First-principles data

* substrate-free HfO2 film with a thickness of 6 cation layers, cut parallel to the (001) plane of the polar Pca21 crystal, polar axis c, 1×2 cell, with 2 × (OH⁻ added on the positive face and H⁺ added on the negative face), doped with 1 Al for Hf and 1 interstitial H per 52 Å² cell, dopants in the outermost cation layer at the polarization's negative face: LDA on r²SCAN+rVV10 geometries (remark: not checked against measurements) solution energy (taking up corundum and H2O and giving off monoclinic HfO2) -1.065 eV per Al